Relaxed structures from a DFT study of TaBr5 adsorbed on Si-terminated TaSi2(10-12) precovered with 6.5 CH3 per nm²

They can include metastable forms and reference structures, such as a clean host or a free molecule. Learned potentials proposed many of the starting structures, and made any amorphous part.

A slab (Br5C10H30Si60Ta28, net moment 0.4 μB), relaxed in rev-vdW-DF2 with the first 45 atoms held:
133
Lattice="14.3049 0 0 -4.6427 10.6756 0 0 0 27.5" pbc="T T F"
Si 10.787 1.638 6
Si 6.519 2.264 6.038
Si -0.298 5.197 6
Si 9.74 5.822 6.038
Si 2.923 8.755 6
Si -1.344 9.381 6.038
Si 13.721 0.529 6.488
Si 2.636 4.087 6.488
Si 5.857 7.646 6.488
Ta 8.317 0.564 6.88
Si 4.068 1.101 6.86
Ta 11.538 4.123 6.88
Si 7.289 4.66 6.86
Ta 0.454 7.681 6.88
Si 10.509 8.218 6.86
Ta 0.257 3.004 7.31
Ta 3.478 6.563 7.31
Ta 6.698 10.121 7.31
Ta 1.67 0.107 7.74
Ta 4.891 3.665 7.74
Ta 8.112 7.224 7.74
Si 9.069 3.049 7.759
Si -2.015 6.607 7.759
Si 1.205 10.166 7.759
Si 12.182 1.921 8.132
Si 1.098 5.48 8.132
Si 4.319 9.038 8.132
Si 6.761 2.045 8.581
Si 2.493 2.671 8.62
Si 9.981 5.604 8.581
Si 5.714 6.229 8.62
Si -1.103 9.162 8.581
Si 8.935 9.788 8.62
Si 9.695 0.936 9.069
Si -1.389 4.494 9.069
Si 1.831 8.053 9.069
Si 0.042 1.508 9.442
Si 3.263 5.067 9.442
Si 6.483 8.625 9.442
Ta 4.291 0.971 9.461
Ta 7.512 4.53 9.461
Ta 10.733 8.088 9.461
Ta 10.536 3.411 9.891
Ta -0.548 6.97 9.891
Ta 2.672 10.528 9.891
Si 5.058 3.451 10.316
Ta 0.875 4.085 10.277
Si 8.277 7.009 10.322
Ta 4.082 7.625 10.262
Si -2.831 10.565 10.324
Ta 11.958 0.537 10.389
Si 8.134 2.333 10.68
Si 11.388 5.866 10.707
Si 0.303 9.441 10.689
Si 12.802 3.12 11.107
Si 1.701 6.643 11.128
Si 2.7 2.457 11.237
Si 4.938 10.224 11.183
Si 5.914 6.02 11.255
Si 9.092 9.595 11.313
Si 5.636 1.372 11.771
Si 8.883 4.929 11.797
Si -2.218 8.487 11.776
Ta 0.291 1.457 11.967
Ta 3.471 4.965 11.972
Ta 6.655 8.489 11.972
Si 10.261 1.893 12.058
Si -0.703 5.451 12.115
Si 2.508 8.998 12.162
Ta 3.302 0.243 12.405
Ta 6.532 3.801 12.41
Ta 9.742 7.355 12.427
Ta 7.906 0.838 12.777
Si 1.152 3.993 12.849
Ta 11.218 4.337 12.821
Si 4.262 7.335 12.848
Ta 0.09 7.949 12.78
Si 12.295 1.262 13.179
Si 4.138 2.788 13.209
Si 7.365 6.343 13.234
Si -3.716 9.933 13.207
Si 8.852 3.137 13.57
Si -2.204 6.698 13.55
Si 0.966 10.283 13.551
Si 1.947 6.343 13.75
Si 4.741 9.521 13.731
Si -0.863 3.296 13.932
H 6.222 4.26 14.512
H 9.477 7.845 14.515
H 3.016 0.767 14.564
C 3.353 1.845 14.699
C 6.598 5.326 14.681
C 9.9 8.898 14.668
H 7.137 10.102 14.847
C 11.866 0.523 14.885
H 7.588 0.847 14.877
H 10.864 4.381 14.895
H -0.196 7.927 14.861
C 6.537 0.408 15.027
H 2.43 2.365 14.997
C 9.852 3.853 15.045
H 5.692 5.849 15.024
C -1.216 7.419 15.023
H 9.044 9.427 15.107
H 10.907 0.915 15.256
H -3.634 8.756 15.435
H 5.975 1.237 15.473
H 7.309 5.225 15.512
H 12.657 0.774 15.607
H 4.042 1.795 15.554
H 9.287 4.622 15.589
C 2.282 5.961 15.598
H -1.768 8.175 15.593
C 4.716 9.115 15.614
H 10.112 3.035 15.733
H 2.881 5.045 15.718
H -0.959 6.586 15.694
C -0.514 3.158 15.805
H 2.079 10.308 15.785
H 5.478 8.36 15.862
H 3.73 8.714 15.894
H 0.165 2.324 16.042
H 2.831 6.796 16.058
H -0.043 4.09 16.155
H 1.338 5.842 16.153
H 4.907 10.009 16.226
H 12.86 3.018 16.375
Br 7.904 7.468 17.409
Br -2.552 9.954 17.775
Br 11.164 6.518 17.953
Ta 9.825 8.573 18.532
Br 8.463 10.673 18.56
Br 9.834 8.218 20.909

A slab (Br5C10H30Si60Ta28), relaxed in rev-vdW-DF2 with the first 45 atoms held:
133
Lattice="14.3049 0 0 -4.6427 10.6756 0 0 0 27.5" pbc="T T F"
Si 10.787 1.638 6
Si 6.519 2.264 6.038
Si -0.298 5.197 6
Si 9.74 5.822 6.038
Si 2.923 8.755 6
Si -1.344 9.381 6.038
Si 13.721 0.529 6.488
Si 2.636 4.087 6.488
Si 5.857 7.646 6.488
Ta 8.317 0.564 6.88
Si 4.068 1.101 6.86
Ta 11.538 4.123 6.88
Si 7.289 4.66 6.86
Ta 0.454 7.681 6.88
Si 10.509 8.218 6.86
Ta 0.257 3.004 7.31
Ta 3.478 6.563 7.31
Ta 6.698 10.121 7.31
Ta 1.67 0.107 7.74
Ta 4.891 3.665 7.74
Ta 8.112 7.224 7.74
Si 9.069 3.049 7.759
Si -2.015 6.607 7.759
Si 1.205 10.166 7.759
Si 12.182 1.921 8.132
Si 1.098 5.48 8.132
Si 4.319 9.038 8.132
Si 6.761 2.045 8.581
Si 2.493 2.671 8.62
Si 9.981 5.604 8.581
Si 5.714 6.229 8.62
Si -1.103 9.162 8.581
Si 8.935 9.788 8.62
Si 9.695 0.936 9.069
Si -1.389 4.494 9.069
Si 1.831 8.053 9.069
Si 0.042 1.508 9.442
Si 3.263 5.067 9.442
Si 6.483 8.625 9.442
Ta 4.291 0.971 9.461
Ta 7.512 4.53 9.461
Ta 10.733 8.088 9.461
Ta 10.536 3.411 9.891
Ta -0.548 6.97 9.891
Ta 2.672 10.528 9.891
Ta 11.949 0.525 10.308
Ta 0.881 4.089 10.277
Si 8.258 7.015 10.316
Ta 4.103 7.62 10.317
Si -2.775 10.567 10.34
Si 5.047 3.455 10.362
Si 8.163 2.326 10.714
Si 11.386 5.875 10.666
Si 0.308 9.428 10.685
Si 2.696 2.392 11.151
Si 1.699 6.657 11.168
Si 9.122 9.57 11.213
Si 4.893 10.255 11.175
Si 12.776 3.07 11.264
Si 5.93 6.007 11.363
Si 5.701 1.34 11.633
Si 8.823 4.951 11.772
Si -2.167 8.48 11.8
Ta 6.726 8.591 11.928
Ta 0.281 1.379 11.983
Ta 3.445 4.978 11.987
Si -0.764 5.436 12.112
Si 2.491 9.016 12.111
Si 10.369 1.924 12.151
Ta 9.799 7.347 12.341
Ta 3.383 0.214 12.538
Ta 6.477 3.738 12.573
Si 1.126 3.689 12.83
Ta 11.115 4.482 12.781
Ta 0.107 7.964 12.773
Ta 7.896 0.903 12.94
Si 4.445 7.766 12.893
Si 12.048 0.369 12.972
Si -3.717 9.875 13.116
Si 3.94 2.811 13.189
Si 7.478 6.539 13.346
Si 8.884 3.231 13.513
Si -2.2 6.735 13.691
Si 1.073 10.128 13.707
Si 1.101 5.734 13.799
Si 5.288 9.952 13.776
H 3.84 5.394 14.062
H 11.716 2.974 14.159
C 4.033 6.5 14.244
Si -0.664 1.62 14.359
H 9.602 7.789 14.406
H -1.132 4.091 14.486
C 9.868 8.887 14.568
C 12.629 3.181 14.776
H 3.195 6.864 14.85
H 10.493 4.766 14.936
H 4.913 6.432 14.896
H 0.316 7.881 14.904
H 8.914 9.346 14.861
Ta 5.227 1.595 15.007
C 9.679 3.998 15.065
C 0.989 8.775 15.098
Br -1.587 10.633 15.225
Br 6.296 3.971 15.259
C 7.442 6.763 15.261
H 1.989 8.392 15.339
H 7.73 7.808 15.416
H -3.754 8.842 15.425
Br 7.765 1.018 15.6
H 8.901 4.527 15.623
C -2.225 6.837 15.62
C 5.629 9.737 15.65
Br 3.099 3.155 15.671
H 10.081 3.196 15.697
C 1.044 5.578 15.722
H 12.301 3.274 15.822
H 8.18 6.146 15.789
H 6.477 6.619 15.759
H 6.597 9.248 15.806
H 0.649 4.593 16.008
H -1.65 5.984 16.008
H 11.053 6.737 16.005
H -1.787 7.759 16.026
H 0.532 9.213 15.996
H 10.304 0.046 16.14
C -0.271 1.02 16.114
H 4.846 9.142 16.146
H 0.371 0.141 16.208
H 2.048 5.664 16.158
H 0.419 6.357 16.173
H 0.255 1.858 16.604
H 13.094 0.848 16.664
Br 5.168 1.285 17.579

A slab (Br5C10H30Si60Ta28), relaxed in rev-vdW-DF2 with the first 45 atoms held:
133
Lattice="14.3049 0 0 -4.6427 10.6756 0 0 0 27.5" pbc="T T F"
Si 10.787 1.638 6
Si 6.519 2.264 6.038
Si -0.298 5.197 6
Si 9.74 5.822 6.038
Si 2.923 8.755 6
Si -1.344 9.381 6.038
Si 13.721 0.529 6.488
Si 2.636 4.087 6.488
Si 5.857 7.646 6.488
Ta 8.317 0.564 6.88
Si 4.068 1.101 6.86
Ta 11.538 4.123 6.88
Si 7.289 4.66 6.86
Ta 0.454 7.681 6.88
Si 10.509 8.218 6.86
Ta 0.257 3.004 7.31
Ta 3.478 6.563 7.31
Ta 6.698 10.121 7.31
Ta 1.67 0.107 7.74
Ta 4.891 3.665 7.74
Ta 8.112 7.224 7.74
Si 9.069 3.049 7.759
Si -2.015 6.607 7.759
Si 1.205 10.166 7.759
Si 12.182 1.921 8.132
Si 1.098 5.48 8.132
Si 4.319 9.038 8.132
Si 6.761 2.045 8.581
Si 2.493 2.671 8.62
Si 9.981 5.604 8.581
Si 5.714 6.229 8.62
Si -1.103 9.162 8.581
Si 8.935 9.788 8.62
Si 9.695 0.936 9.069
Si -1.389 4.494 9.069
Si 1.831 8.053 9.069
Si 0.042 1.508 9.442
Si 3.263 5.067 9.442
Si 6.483 8.625 9.442
Ta 4.291 0.971 9.461
Ta 7.512 4.53 9.461
Ta 10.733 8.088 9.461
Ta 10.536 3.411 9.891
Ta -0.548 6.97 9.891
Ta 2.672 10.528 9.891
Ta 11.949 0.525 10.307
Ta 0.881 4.089 10.277
Si 8.258 7.015 10.315
Ta 4.103 7.62 10.317
Si -2.775 10.567 10.34
Si 5.048 3.456 10.362
Si 8.163 2.326 10.714
Si 11.386 5.875 10.665
Si 0.308 9.428 10.686
Si 2.695 2.391 11.15
Si 1.7 6.657 11.168
Si 9.122 9.571 11.213
Si 4.893 10.255 11.174
Si 12.776 3.07 11.263
Si 5.929 6.007 11.364
Si 5.702 1.34 11.633
Si 8.824 4.951 11.771
Si -2.167 8.48 11.801
Ta 6.726 8.591 11.928
Ta 0.28 1.379 11.983
Ta 3.444 4.977 11.986
Si -0.765 5.436 12.112
Si 2.491 9.016 12.111
Si 10.369 1.925 12.151
Ta 9.799 7.347 12.341
Ta 3.383 0.213 12.538
Ta 6.478 3.738 12.573
Si 1.125 3.689 12.829
Ta 11.115 4.482 12.782
Ta 0.107 7.963 12.773
Ta 7.897 0.904 12.94
Si 4.446 7.767 12.894
Si 12.048 0.369 12.971
Si -3.716 9.876 13.116
Si 3.941 2.811 13.187
Si 7.478 6.538 13.346
Si 8.885 3.231 13.513
Si -2.201 6.735 13.691
Si 1.073 10.127 13.709
Si 1.099 5.733 13.8
Si 5.289 9.953 13.776
H 3.841 5.395 14.062
H 11.714 2.973 14.159
C 4.03 6.501 14.245
Si -0.665 1.621 14.359
H 9.6 7.791 14.406
H -1.135 4.093 14.483
C 9.867 8.888 14.568
C 12.628 3.182 14.775
H 3.188 6.863 14.846
H 10.493 4.768 14.935
H 4.906 6.436 14.901
H 0.321 7.877 14.905
H 8.913 9.349 14.859
Ta 5.227 1.595 15.005
C 9.678 4 15.065
C 0.991 8.774 15.099
Br -1.586 10.632 15.225
Br 6.296 3.971 15.258
C 7.44 6.764 15.26
H 1.991 8.393 15.341
H 7.732 7.807 15.416
H -3.757 8.843 15.426
Br 7.764 1.018 15.6
H 8.9 4.53 15.622
C -2.227 6.841 15.62
C 5.631 9.74 15.649
Br 3.097 3.153 15.668
H 10.081 3.199 15.698
C 1.04 5.576 15.723
H 12.301 3.276 15.821
H 8.174 6.144 15.79
H 6.473 6.624 15.756
H 6.6 9.251 15.805
H 0.634 4.595 16.009
H -1.648 5.992 16.011
H 11.052 6.738 16.005
H -1.792 7.767 16.023
H 0.532 9.209 15.997
H 10.307 0.049 16.139
C -0.272 1.022 16.114
H 4.85 9.144 16.147
H 0.363 0.139 16.209
H 2.044 5.652 16.16
H 0.422 6.361 16.175
H 0.262 1.857 16.599
H 13.092 0.859 16.665
Br 5.167 1.286 17.578

A slab (Br5C10H30Si60Ta28, net moment 0.3 μB), relaxed in rev-vdW-DF2 with the first 45 atoms held:
133
Lattice="14.3049 0 0 -4.6427 10.6756 0 0 0 27.5" pbc="T T F"
Si 10.787 1.638 6
Si 6.519 2.264 6.038
Si -0.298 5.197 6
Si 9.74 5.822 6.038
Si 2.923 8.755 6
Si -1.344 9.381 6.038
Si 13.721 0.529 6.488
Si 2.636 4.087 6.488
Si 5.857 7.646 6.488
Ta 8.317 0.564 6.88
Si 4.068 1.101 6.86
Ta 11.538 4.123 6.88
Si 7.289 4.66 6.86
Ta 0.454 7.681 6.88
Si 10.509 8.218 6.86
Ta 0.257 3.004 7.31
Ta 3.478 6.563 7.31
Ta 6.698 10.121 7.31
Ta 1.67 0.107 7.74
Ta 4.891 3.665 7.74
Ta 8.112 7.224 7.74
Si 9.069 3.049 7.759
Si -2.015 6.607 7.759
Si 1.205 10.166 7.759
Si 12.182 1.921 8.132
Si 1.098 5.48 8.132
Si 4.319 9.038 8.132
Si 6.761 2.045 8.581
Si 2.493 2.671 8.62
Si 9.981 5.604 8.581
Si 5.714 6.229 8.62
Si -1.103 9.162 8.581
Si 8.935 9.788 8.62
Si 9.695 0.936 9.069
Si -1.389 4.494 9.069
Si 1.831 8.053 9.069
Si 0.042 1.508 9.442
Si 3.263 5.067 9.442
Si 6.483 8.625 9.442
Ta 4.291 0.971 9.461
Ta 7.512 4.53 9.461
Ta 10.733 8.088 9.461
Ta 10.536 3.411 9.891
Ta -0.548 6.97 9.891
Ta 2.672 10.528 9.891
Si 5.062 3.467 10.313
Ta 0.877 4.092 10.281
Si 8.27 7.013 10.306
Ta 4.079 7.622 10.261
Si -2.838 10.576 10.297
Ta 11.96 0.532 10.395
Si 8.139 2.326 10.676
Si 11.401 5.864 10.698
Si 0.317 9.431 10.678
Si 12.806 3.119 11.104
Si 1.691 6.646 11.13
Si 4.936 10.217 11.181
Si 2.71 2.49 11.264
Si 5.911 6.026 11.263
Si 9.069 9.628 11.434
Si 5.642 1.387 11.775
Si 8.881 4.92 11.79
Si -2.239 8.492 11.794
Ta 0.335 1.476 11.97
Ta 3.483 4.984 11.964
Ta 6.663 8.489 11.99
Si 10.274 1.889 12.062
Si -0.719 5.47 12.133
Si 2.5 9.006 12.175
Ta 3.301 0.241 12.311
Ta 6.537 3.802 12.392
Ta 9.733 7.33 12.352
Ta 7.907 0.836 12.78
Ta 11.219 4.341 12.812
Ta 0.073 7.962 12.78
Si 1.159 4.03 12.855
Si 4.259 7.361 12.851
Si 12.323 1.258 13.184
Si 7.372 6.333 13.229
Si 4.143 2.809 13.26
Si -3.666 9.978 13.283
Si 0.928 10.309 13.548
Si 8.856 3.133 13.559
Si -2.265 6.731 13.567
Si 1.968 6.393 13.747
Si 4.808 9.558 13.737
Si -0.852 3.318 13.932
H 6.211 4.237 14.49
C 6.598 5.297 14.665
C 11.876 0.565 14.907
H 7.565 0.861 14.878
H 10.86 4.379 14.886
H -0.218 7.941 14.862
H 7.305 10.143 14.931
C 6.511 0.428 15.021
C 9.851 3.846 15.034
H 5.697 5.827 15.014
C -1.242 7.442 15.024
C 3.597 2.41 15.068
H 10.849 0.849 15.18
H 2.562 2.761 15.198
C -3.915 9.656 15.15
H 3.624 1.341 15.328
H 10.344 8.589 15.415
H 5.945 1.255 15.467
H 7.311 5.19 15.493
H 9.454 10.125 15.475
H 9.287 4.613 15.582
C 2.285 6.048 15.603
H -1.796 8.199 15.59
C 4.75 9.133 15.616
H 12.564 0.968 15.664
H 10.113 3.027 15.72
H -0.995 6.604 15.693
H -3.091 10.135 15.702
H 4.239 2.955 15.78
C -0.487 3.205 15.804
H 2.976 5.206 15.756
H 2.042 10.321 15.774
H 5.49 8.358 15.866
H 3.75 8.756 15.88
H 0.184 2.366 16.046
H 0.003 4.134 16.134
H 1.341 5.829 16.127
H 2.719 6.943 16.074
H 4.954 10.018 16.238
H 12.891 3.093 16.388
Br 8.071 7.505 17.169
Br 11.11 6.06 17.848
Br -2.091 9.274 18.444
Ta 9.99 8.187 18.6
Br 8.975 10.467 18.675
Br 9.573 7.544 20.873

A slab (Br5C10H30Si60Ta28), relaxed in rev-vdW-DF2 with the first 45 atoms held:
133
Lattice="14.3049 0 0 -4.6427 10.6756 0 0 0 27.5" pbc="T T F"
Si 10.787 1.638 6
Si 6.519 2.264 6.038
Si -0.298 5.197 6
Si 9.74 5.822 6.038
Si 2.923 8.755 6
Si -1.344 9.381 6.038
Si 13.721 0.529 6.488
Si 2.636 4.087 6.488
Si 5.857 7.646 6.488
Ta 8.317 0.564 6.88
Si 4.068 1.101 6.86
Ta 11.538 4.123 6.88
Si 7.289 4.66 6.86
Ta 0.454 7.681 6.88
Si 10.509 8.218 6.86
Ta 0.257 3.004 7.31
Ta 3.478 6.563 7.31
Ta 6.698 10.121 7.31
Ta 1.67 0.107 7.74
Ta 4.891 3.665 7.74
Ta 8.112 7.224 7.74
Si 9.069 3.049 7.759
Si -2.015 6.607 7.759
Si 1.205 10.166 7.759
Si 12.182 1.921 8.132
Si 1.098 5.48 8.132
Si 4.319 9.038 8.132
Si 6.761 2.045 8.581
Si 2.493 2.671 8.62
Si 9.981 5.604 8.581
Si 5.714 6.229 8.62
Si -1.103 9.162 8.581
Si 8.935 9.788 8.62
Si 9.695 0.936 9.069
Si -1.389 4.494 9.069
Si 1.831 8.053 9.069
Si 0.042 1.508 9.442
Si 3.263 5.067 9.442
Si 6.483 8.625 9.442
Ta 4.291 0.971 9.461
Ta 7.512 4.53 9.461
Ta 10.733 8.088 9.461
Ta 10.536 3.411 9.891
Ta -0.548 6.97 9.891
Ta 2.672 10.528 9.891
Ta 11.937 0.525 10.281
Si 5.049 3.435 10.306
Ta 0.864 4.06 10.3
Si 8.286 7.013 10.293
Ta 4.089 7.62 10.332
Si -2.795 10.58 10.306
Si 8.171 2.308 10.695
Si 11.347 5.856 10.695
Si 0.321 9.433 10.654
Si 12.802 3.078 11.141
Si 4.917 10.217 11.122
Si 2.694 2.448 11.227
Si 1.734 6.639 11.157
Si 9.166 9.63 11.237
Si 5.924 6.024 11.297
Si 5.691 1.339 11.811
Si 8.879 4.953 11.821
Si -2.255 8.539 11.789
Ta 6.778 8.584 11.899
Ta 0.297 1.425 11.98
Si 10.375 1.894 12.037
Ta 3.498 4.904 12.033
Si -0.853 5.487 12.063
Si 2.475 8.999 12.176
Ta 9.765 7.385 12.336
Ta 3.38 0.195 12.368
Ta 6.564 3.768 12.353
Ta 0.035 7.944 12.689
Si 12.184 0.445 12.933
Ta 8.028 0.827 12.878
Ta 11.174 4.4 12.903
Si 4.475 7.701 12.903
Si 1.198 5.571 13.233
Si 4.213 2.703 13.332
Si 7.483 6.519 13.294
Si -3.618 10.047 13.387
Si -1.142 2.863 13.607
Si 1.508 3.246 13.623
Si -2.267 6.802 13.628
Si 5.395 9.903 13.579
Si 8.711 3.255 13.662
Si 0.998 10.176 13.691
H 3.736 5.395 14.116
C 4.216 6.407 14.285
H 9.449 7.88 14.38
H 6.363 4.316 14.491
H 3.249 0.526 14.566
C 9.644 8.979 14.582
H 5.191 6.175 14.72
H 8.643 9.414 14.697
C -2.296 10.572 14.745
C 0.933 6.595 14.842
H 0.412 7.591 14.793
Ta 10.432 1.782 14.902
C 7.346 3.895 14.855
H 3.598 6.869 15.065
C 4.534 2.535 15.222
C 7.458 6.763 15.211
H 1.678 0.569 15.307
H 5.492 2.017 15.348
H 7.382 7.846 15.345
H 1.849 6.814 15.399
H -1.98 9.75 15.389
Br 8.013 0.857 15.49
H 7.098 3.054 15.504
Br 10.794 4.369 15.522
H 7.784 4.68 15.466
H 0.277 5.982 15.473
C -2.14 7.136 15.524
C 1.617 3.443 15.552
H 8.416 6.439 15.649
H 10.14 8.941 15.562
C 0.898 9.899 15.599
H 4.624 3.527 15.691
H 3.772 1.971 15.77
H 2.445 4.122 15.805
H 6.653 6.302 15.796
H -1.588 8.042 15.794
H -0.015 9.337 15.833
Br 13.017 1.922 15.891
H 0.688 3.873 15.947
H 1.763 9.303 15.928
Br 6.039 9.844 15.909
H -1.626 6.284 15.988
H 11.166 7.185 15.977
H 1.782 2.493 16.075
H 5.514 0.14 16.202
Br 10.116 2.032 17.592

A slab (C10H30Si60Ta27), relaxed in rev-vdW-DF2 with the first 45 atoms held:
127
Lattice="14.3049 0 0 -4.6427 10.6756 0 0 0 27.5" pbc="T T F"
Si 10.787 1.638 6
Si 6.519 2.264 6.038
Si -0.298 5.197 6
Si 9.74 5.822 6.038
Si 2.923 8.755 6
Si -1.344 9.381 6.038
Si 13.721 0.529 6.488
Si 2.636 4.087 6.488
Si 5.857 7.646 6.488
Ta 8.317 0.564 6.88
Si 4.068 1.101 6.86
Ta 11.538 4.123 6.88
Si 7.289 4.66 6.86
Ta 0.454 7.681 6.88
Si 10.509 8.218 6.86
Ta 0.257 3.004 7.31
Ta 3.478 6.563 7.31
Ta 6.698 10.121 7.31
Ta 1.67 0.107 7.74
Ta 4.891 3.665 7.74
Ta 8.112 7.224 7.74
Si 9.069 3.049 7.759
Si -2.015 6.607 7.759
Si 1.205 10.166 7.759
Si 12.182 1.921 8.132
Si 1.098 5.48 8.132
Si 4.319 9.038 8.132
Si 6.761 2.045 8.581
Si 2.493 2.671 8.62
Si 9.981 5.604 8.581
Si 5.714 6.229 8.62
Si -1.103 9.162 8.581
Si 8.935 9.788 8.62
Si 9.695 0.936 9.069
Si -1.389 4.494 9.069
Si 1.831 8.053 9.069
Si 0.042 1.508 9.442
Si 3.263 5.067 9.442
Si 6.483 8.625 9.442
Ta 4.291 0.971 9.461
Ta 7.512 4.53 9.461
Ta 10.733 8.088 9.461
Ta 10.536 3.411 9.891
Ta -0.548 6.97 9.891
Ta 2.672 10.528 9.891
Si 5.058 3.451 10.316
Ta 0.876 4.086 10.277
Si 8.279 7.012 10.32
Ta 4.081 7.625 10.262
Si -2.832 10.567 10.325
Ta 11.958 0.535 10.388
Si 8.133 2.332 10.681
Si 11.39 5.866 10.706
Si 0.305 9.438 10.691
Si 12.802 3.117 11.103
Si 1.699 6.642 11.125
Si 2.701 2.459 11.236
Si 4.937 10.221 11.175
Si 5.913 6.024 11.259
Si 9.092 9.6 11.323
Si 5.642 1.371 11.77
Si 8.884 4.931 11.791
Si -2.219 8.492 11.778
Ta 0.292 1.459 11.97
Ta 3.474 4.967 11.97
Ta 6.656 8.494 11.971
Si 10.263 1.888 12.056
Si -0.699 5.449 12.112
Si 2.508 8.997 12.155
Ta 3.304 0.244 12.405
Ta 6.532 3.803 12.407
Ta 9.743 7.355 12.419
Ta 7.913 0.831 12.78
Si 1.162 3.997 12.848
Ta 11.218 4.334 12.817
Si 4.253 7.353 12.847
Ta 0.087 7.947 12.783
Si 12.295 1.288 13.19
Si 4.148 2.793 13.204
Si 7.373 6.352 13.228
Si -3.716 9.94 13.218
Si -2.212 6.697 13.536
Si 0.97 10.277 13.548
Si 8.846 3.135 13.557
Si 1.961 6.36 13.745
Si 4.804 9.538 13.729
Si -0.855 3.322 13.917
H 6.244 4.288 14.536
H 3.025 0.785 14.569
H 9.552 7.869 14.565
C 3.368 1.859 14.704
C 6.604 5.359 14.695
C 9.898 8.944 14.719
C 11.873 0.594 14.925
H 7.599 0.836 14.876
H 10.864 4.368 14.889
H -0.225 7.916 14.883
H 7.144 10.175 14.902
C 6.55 0.39 15.029
H 2.451 2.39 15.002
C 9.844 3.855 15.037
H 5.69 5.882 15.02
C -1.247 7.415 15.038
H 9.002 9.447 15.1
H 10.912 0.994 15.284
H 5.988 1.213 15.488
H 7.308 5.275 15.534
H -3.666 8.867 15.525
H 12.669 0.867 15.633
H 4.066 1.812 15.553
H 9.271 4.632 15.559
C 2.305 5.976 15.596
H -1.817 8.178 15.583
C 4.779 9.111 15.617
H 10.085 3.039 15.734
H 2.932 5.079 15.711
H -1.003 6.582 15.713
C -0.499 3.217 15.797
H 2.101 10.281 15.774
H 5.539 8.349 15.851
H 3.794 8.71 15.898
H 0.199 2.4 16.037
H -0.041 4.161 16.13
H 1.364 5.824 16.147
H 2.827 6.828 16.06
H 4.973 10.002 16.232
H 12.879 3.068 16.372
